Calculated properties

At the PBEsol level, YZrB4 in P6/mmm (1 + 1 superlattice) shows a cell volume per atom of 10.9 Å³/atom.